We ran RPBE//rev-vdW-DF2 on Cl loss from adsorbed NiCl2 to give NiCl* and Cl* on the Ni/Si termination of NiSi(111) after preadsorption of 5.2 CH3/nm² (slab area 1.16 × 10⁻¹⁴ cm² per cell) (remark: this method puts whole depositions too far uphill; the layer rearranges into a higher form than its reference, and a lower one may exist; it may split as it lands) and found that its reaction energy at infinite separation of the adsorbed species is -0.23 eV.

We ran HSE06 on r2SCAN geometries on a Ga atom (neighbours O at 1.83, 1.85, 1.93, 1.99 and 2.18 Å; nearest metal Zn at 2.94 Å; 4.87 Å from the defect) at an O vacancy holding one H (charge 0; as H on metal; the missing O was bonded to 3 Ga; nearest metals Ga at 1.9 Å, Ga at 2.0 Å, Ga at 2.4 Å, Zn at 2.9 Å and Zn at 3.4 Å) in amorphous Ga-Zn oxide (Ga:Zn = 1:1) (remark: a learned potential made the glass; it may ionize in a larger cell; this form is never the stable one in HSE06) and found that its atomic s spin population ρs in the PAW sphere is 0.003 electrons, its np↑ − np↓ within the atomic PAW sphere is 0.001 electrons and its nd↑ − nd↓ in the atom's PAW sphere is 0.000 electrons.

When Ge interstitial in a-Si4O5N2 (Fermi energy at midgap) is calculated with r2SCAN meta-GGA (remark: not checked against measurements; a learned potential made the glass; no lower charge was tried), the lowest-energy charge state is 0.00 e.

When an unsupported (110) thin film of fluorite-structured CeO2 (Fm-3m) with 8 cation layers (42 Å² surface cell, 2 NH3 added to each of the top and bottom faces) is calculated with PBEsol on r2SCAN+rVV10 geometries (remark: not checked against measurements), the surface energy per unit area (mean of both faces, relative to the crystal and free NH3 at 0 K) is 0.64 J/m^2, the energy referenced to the cubic fluorite bulk (Fm-3m) and gaseous NH3 at 0 K is 207.0 meV per cation and the E_ads per NH3 on the clean slab (negative if exothermic) is -0.672 eV.

When an O-on-C substitution neighboring antisite C on the Si sublattice in zinc-blende SiC (3C, Q = +1 e, C3v geometry) is calculated with PBEsol at r2SCAN's lattice, the ⟨d(C–C)⟩ over 3 C neighbors of the defect C is 1.549 angstrom and the average distance between the defect O atom and 3 neighboring Si atoms is 1.844 angstrom.

We ran PBEsol on r2SCAN geometries on Ni interstitial in a-Ta2O5 (Fermi energy at midgap) (remark: not checked against measurements; a learned potential made the glass) and found that its lowest-energy charge state is 2 e.

When a N interstitial defect neighboring a Nb-on-Hf substitution in m-HfO2 (lowest-energy structure taken separately for each charge) is calculated with DD-r2SCAN (remark: not checked against measurements), the minimum principal component of the elastic dipole tensor, charge state +2, Fermi level at the valence band maximum (positive for expansion) is -6.2 eV, the middle eigenvalue of the elastic dipole tensor, charge state +2, EF at the valence band maximum (positive for lattice expansion) is 3.7 eV and the highest principal component of the elastic dipole tensor, P_max (charge state +2, Fermi level at the valence band maximum, positive for expansion of the host) is 7.2 eV.

We ran HSE06 on r2SCAN geometries on Mg-doped AlP (F-43m, 6.25% of Al sites substituted, 1.5×10²¹ cm⁻³) (periodically doped with neutral impurities, r2SCAN cell parameters from before doping, excluding SOC) (remark: not checked against measurements) and found that its band velocity renormalization v/v_undoped at the Fermi surface (corrected for Brillouin-zone folding) is 0.92, its unfolded spectral weight at the Fermi wave vector kF is 73 %, its Mg contribution to the band at the Fermi level is 1.7 % and its Fermi-surface band character from the original atom on the dopant site, before substitution is 1.1 %.

When a metal with a share of the trapped electrons at interstitial H (charge -1; with two electrons trapped on metals) in amorphous ternary oxide containing gallium and zinc in a mole ratio of 1 to 2 is calculated with HSE06 ΔSCF on r2SCAN geometries (remark: not checked against measurements; a learned potential made the glass; without the cell's charged background, about 0.2 eV higher per unit of positive charge; some sites may ionize in a larger cell; most sites include a lasting rearrangement of the glass; most sites are probably less stable than at charge +1), the Zn 2p core-level shift (CLS) averaged over 38 Zn sites and referenced to the mean Zn binding energy in the defect-free film is -0.26 eV, the lowest shift in Zn 2p core-electron binding energy (ΔCEBE) among 38 zinc sites, measured from the zinc mean in the defect-free film is -0.84 eV, the ΔBE(Zn 2p) relative to the Zn mean in the defect-free film (max of 38 Zn sites) is 0.52 eV, the site-averaged Zn 2p CLS in 2-fold oxygen coordination (7 sites, site BE minus mean Zn BE in the defect-free film) is 0.17 eV and the site-averaged Zn 2p CLS in 3-fold oxygen coordination (30 sites, site BE minus mean Zn BE in the defect-free film) is -0.35 eV.

We ran rev-vdW-DF2 on SiH3CH3(ads) → SiH2CH3(ads) + H(ads) on Si-terminated PtSi(011), axes b < a < c, at an F precoverage of 7.6 nm⁻² (slab area 1.58 × 10⁻¹⁴ cm² per cell) (remark: not checked against measurements; the surface itself rearranges; the layer rearranges into a lower form than its reference; it may split as it lands; an adsorbed state may be short-lived; the layer has a lower arrangement that the search missed; may include a further rebuilding of the surface) and found that its reaction energy at infinite separation of the adsorbed species is -0.06 eV.

When an O atom (bonded to 2 In and 2 Zn; to 1 In and 2 Zn without the defect; 3.69 Å from the defect) at interstitial H (charge +1; as a hydroxyl; nearest metals In at 2.6 Å, Zn at 2.6 Å, In at 2.6 Å, In at 2.7 Å and In at 3.2 Å) in amorphous In-Zn oxide (In:Zn = 1:1) is calculated with LAK on r2SCAN geometries (remark: such values missed their lab check; a learned potential made the glass), the ¹⁷O quadrupolar coupling constant C_Q is -2.15 MHz.

We ran r2SCAN meta-GGA on a Si-on-Y substitution neighboring a F-on-O substitution in cubic Y2O3 (charge +2, C1 symmetry, local vibrational mode: the 4th highest of 4) (remark: its lab check passed, but had no case like this) and found that its change in harmonic wavenumber when the defect's silicon-28 atom is replaced by silicon-30 is -3.2 cm-1.

We ran rev-vdW-DF2//r2SCAN+rVV10 on the ligand transfer F* + Al(CH3)3 → CH3* + AlF(CH3)2, which hands CH3 to a top Hf atom (originally bonded to 6 F; already with 2 CH3 in place of as many F) on (100) facet of HfF4 (periodic surface cell, 1.52 nm² in area) (remark: not checked against measurements; the ligand ends on another atom; the product has a lower form) and found that its reaction energy from the separated reactants to the separated products is 1.19 eV.

When an O atom (in C3NiO3; bonded to C; one of 3 alike) of the adsorbed product of the step Ni(CO)4 → Ni(CO)3* + CO on α-cristobalite SiO2(101) with 4.9 single silanols per nm² (coverage 0.61 per nm²) is calculated with r2SCAN ΔSCF on r2SCAN+rVV10 geometries (remark: its lab check passed, but had no case like this; the product may have lower forms), the O 1s core-level binding energy (CLBE, from the surface's pre-adsorption vacuum level, aligned to one measured peak) is 539.21 eV, the oxygen 1s core-electron binding energy shift (ΔCEBE) from the same level in the substrate is 1.24 eV, the O 1s XPS shift due to initial-state effects, measured from the substrate's own peak is 1.63 eV and the ΔBE_final(O 1s) vs. substrate peak is -0.39 eV.

We ran HSE06 (partly with r2SCAN force constants) + T-matrix on a Sn-on-Al substitution in zinc-blende AlP (charge state +1) (remark: not checked against measurements; the defect's scattering is probably a little low; a charged defect's resonance can depend on the cell's size) and found that its ν_res, lowest resonant scattering frequency of phonons, sharp or broad, from phase shifts is 2.7 THz.

We ran RPBE on supported Mg_6 cluster on bare β-phase Mo2N(001) (non-reacted adsorption configuration) (remark: the same calculation in r2SCAN+rVV10 missed its lab check; a larger cell may hold a lower, longer shape) and found that its heaped or upright minus flat-lying energy difference is 0.75 eV.